Magnesium substituting for aluminum in AlAsGa₂P₂ (space group No. 156) (1 out of 4) was studied in r2SCAN (remark: doubtful: the moment doesn't fit the electron count, so bands are partly filled on this k-mesh), where its cell spin magnetic moment equals 0.552 μB and its max. atomic spin moment ms equals 0.083 μB.

Within PBEsol, a neutral native aluminum interstitial in ordered In₀.₅Al₁.₅O₃ (space group No. 148) (30-site supercell) (remark: doubtful) is found to have a cell spin magnetic moment of 0.245 μB and a max. atomic spin moment ms of 0.088 μB.

Within LDA, a neutral vacancy on the zirconium sublattice (site 1 of 2) in ordered Hf₀.₆Zr₀.₄S₀.₆Se₁.₄ (space group No. 156) (45-site supercell) (remark: doubtful: the moment doesn't fit the electron count, so bands are partly filled on this k-mesh) is found to have a cell spin magnetic moment of 1.057 μB and a max. atomic spin moment ms of 0.165 μB.

Indium substituting for tin in F₄Sn (space group No. 139) (1 out of 5) was studied in r²SCAN+D3(BJ)-ATM, where its cell spin magnetic moment equals 1 μB and its max. atomic spin moment ms equals 0.289 μB.

Within PBE+U, a neutral vacancy on the oxygen sublattice (site 2 of 4) in BaO₉Sr₂Ti₃ (space group No. 65) (30-site supercell) (remark: doubtful) is found to have a cell spin magnetic moment of 1.989 μB.

Within PBEsol+U, titanium substituting for niobium (site 2 of 2) in LaNb₂O₈Y (space group No. 5) (1 out of 4) (remark: doubtful) is found to have a cell spin magnetic moment of 0.001 μB and a max. atomic spin moment ms of 0.000 μB.

Within PBE, As substituting for S (site 1 of 2) in WSeS (space group P-6m2) (1 in 12) (remark: doubtful) is found to have a cell spin magnetic moment of 0.106 μB and a max. atomic spin moment ms of 0.031 μB.

Within PBE, a neutral S-on-Ga antisite in a sheet of GaS (36-atom cell) (remark: doubtful) is found to have a cell spin magnetic moment of 1 μB.

Within PBEsol, lead substituting for bismuth (site 2 of 2) in a sheet of Bi₂InSbTe₆ (1 out of 4) (remark: doubtful: the moment doesn't fit the electron count, so bands are partly filled on this k-mesh) is found to have a cell spin magnetic moment of 0.505 μB and a max. atomic spin moment ms of 0.039 μB.

Selenium substituting for nitrogen (site 3 of 4) in GeN₄Si₂ (space group No. 11) (1 out of 16) was studied in LDA (remark: doubtful: the moment doesn't fit the electron count, so bands are partly filled on this k-mesh), where its cell spin magnetic moment equals 0.829 μB and its max. atomic spin moment ms equals 0.210 μB.

Cadmium substituting for indium (site 2 of 2) in GaIn₂P₃ (space group No. 156) (1 out of 8) was studied in PBEsol (remark: doubtful), where its cell spin magnetic moment equals 0.144 μB and its max. atomic spin moment ms equals 0.013 μB.

Within PBEsol, oxygen substituting for fluorine (site 3 of 3) in Ba₂F₃H (space group No. 160) (1 out of 12) is found to have a cell spin magnetic moment of 1 μB and a max. atomic spin moment ms of 0.439 μB.

Cadmium substituting for gallium in ordered ScIn₀.₅Ga₀.₅O₃ (space group No. 146) (1 out of 4) was studied in LDA, where its cell spin magnetic moment equals 1 μB and its max. atomic spin moment ms equals 0.123 μB.

Within rSCAN, carbon substituting for nitrogen (site 1 of 6) in AlGa₂N₃ (space group No. 156) (16.7% C substitution) (remark: doubtful) is found to have a cell spin magnetic moment of 0.232 μB and a max. atomic spin moment ms of 0.113 μB.

A neutral Ga vacancy in a sheet of GaSe (36-atom cell) was studied in LDA (remark: doubtful), where its cell spin magnetic moment equals 0.000 μB and its max. atomic spin moment ms equals 0.000 μB.

C substituting for N (site 2 of 2) in YSc2N3 (space group Immm) (16.7% C) was studied in PBEsol (remark: doubtful), where its cell spin magnetic moment equals 0.178 μB and its max. atomic spin moment ms equals 0.077 μB.

A neutral native oxygen interstitial in ClNa₃O (space group No. 221) (40-site supercell) was studied in PBEsol, where its cell spin magnetic moment equals 1.999 μB and its max. atomic spin moment ms equals 0.856 μB.

Within SCAN, Bi substituting for Sn in Ba2TiSnO6 (space group Fm-3m) (1 in 4) (remark: doubtful) is found to have a cell spin magnetic moment of 0.408 μB and a max. atomic spin moment ms of 0.082 μB.

A neutral vacancy on the cadmium sublattice (site 2 of 2) in Cd₆S₇Zn (space group No. 146) (28-site supercell) was studied in PBE+D3(BJ) (remark: doubtful: the moment doesn't fit the electron count, so bands are partly filled on this k-mesh), where its cell spin magnetic moment equals 1.25 μB and its max. atomic spin moment ms equals 0.120 μB.

Within PBEsol, Bi substituting for Sn (site 2 of 2) in Sn3GeO8 (space group P2/m) (1 in 6) (remark: doubtful) is found to have a cell spin magnetic moment of 0.124 μB and a max. atomic spin moment ms of 0.028 μB.

Within PBE, a neutral Zr vacancy in Li2ZrTeO6 (space group R3) (40-atom cell) is found to have a cell spin magnetic moment of 4 μB and a max. atomic spin moment ms of 0.504 μB.

A neutral vacancy on the phosphorus sublattice in ordered In₀.₅Al₀.₅P₀.₅Sb₀.₅ (space group No. 156) (36-site supercell) was studied in PBEsol (remark: doubtful), where its cell spin magnetic moment equals 0.207 μB and its max. atomic spin moment ms equals 0.015 μB.

Neutral antisite gallium on the tellurium sublattice in ordered GaTe₀.₂₅Se₀.₅S₀.₂₅ (space group No. 156) (32-site supercell) was studied in RPBE (remark: doubtful: the moment doesn't fit the electron count, so bands are partly filled on this k-mesh), where its cell spin magnetic moment equals 0.772 μB and its max. atomic spin moment ms equals 0.046 μB.

Within PBEsol, selenium substituting for fluorine in F₂Pb (space group No. 166) (biaxial ε∥ = -3% on (111), doping level 1/16) is found to have a cell spin magnetic moment of 1 μB and a max. atomic spin moment ms of 0.349 μB.

Phosphorus substituting for silicon (site 6 of 9) in ordered Ge₀.₂₅Si₀.₇₅ (space group No. 156) (11.1% P substitution) was studied in HSE06 (remark: doubtful), where its cell spin magnetic moment equals 0.250 μB and its max. atomic spin moment ms equals 0.047 μB.

Within PBEsol, a neutral Al vacancy (site 3 of 5) in InAl5N6 (space group Cm) (24-atom cell) (remark: doubtful: the moment doesn't fit the electron count, so bands are partly filled on this k-mesh) is found to have a cell spin magnetic moment of 1.602 μB and a max. atomic spin moment ms of 0.441 μB.

Within rev-vdW-DF2, neutral antisite chlorine on the nitrogen sublattice in Cl₄NRe (space group No. 79) (24-site supercell) (remark: doubtful: the moment doesn't fit the electron count, so bands are partly filled on this k-mesh) is found to have a cell spin magnetic moment of 1.691 μB and a max. atomic spin moment ms of 0.525 μB.

Neutral antisite nickel on the antimony sublattice in half-Heusler NiSbSc (24-site supercell) was studied in PBEsol (remark: doubtful), where its cell spin magnetic moment equals 0.926 μB and its max. atomic spin moment ms equals 0.470 μB.

In substituting for Ge in GeSi5N8 (space group R-3m) (1 in 4) was studied in PBE (remark: doubtful), where its cell spin magnetic moment equals 0.404 μB and its max. atomic spin moment ms equals 0.031 μB.

Within LDA, N substituting for O (site 1 of 2) in Y4AsO4Cl (space group P2/m) (25% N) (remark: doubtful) is found to have a cell spin magnetic moment of 0.187 μB and a max. atomic spin moment ms of 0.087 μB.

Within PBE, antimony substituting for tin in berndtite (S₂Sn) (space group No. 164) (1 out of 9) (remark: doubtful) is found to have a cell spin magnetic moment of 0.469 μB and a max. atomic spin moment ms of 0.059 μB.

Cadmium substituting for lithium in ordered Na₀.₇₅Li₀.₂₅I (space group No. 215) (1 out of 4) was studied in PBEsol+D3(BJ), where its cell spin magnetic moment equals 1 μB and its max. atomic spin moment ms equals 0.440 μB.